First-principles data

Within PET-OMat-S (machine-learned potential), YSc2N3 in Immm is found to have a polycrystalline shear modulus in the Voigt-Reuss-Hill approximation of 133.8 GPa and a Young's modulus E in the Hill approximation of 319.7 GPa.
hexagonal delafossite CuScO2 was studied in PET-MAD-S 1.6 (machine-learned potential), where its polycrystalline shear modulus in the Voigt-Reuss-Hill approximation equals 52.26 GPa, its Young's modulus E in the Hill approximation equals 140.0 GPa, its C11 equals 215.3 GPa, its C12 equals 67.87 GPa, its C13 equals 102.1 GPa and its C33 equals 411.3 GPa.
BaF2 in P-62m was studied in GGA-PBEsol, where its polycrystalline shear modulus in the Voigt-Reuss-Hill approximation equals 26.49 GPa, its Young's modulus E in the Hill approximation equals 70.44 GPa, its C11 equals 107.1 GPa, its C12 equals 57.50 GPa and its C13 equals 46.34 GPa. Experimentally, BaF2 (Fm-3m) has a shear modulus of 25 GPa and a Young's modulus of 65.8 GPa.
Sr2NbSnO6 in P4/mmm was studied in SevenNet-l3i5 (machine-learned potential), where its polycrystalline shear modulus in the Voigt-Reuss-Hill approximation equals 72.68 GPa, its Young's modulus E in the Hill approximation equals 187.3 GPa, its C11 equals 298.3 GPa, its C12 equals 68.79 GPa, its C13 equals 83.34 GPa and its C33 equals 263.0 GPa.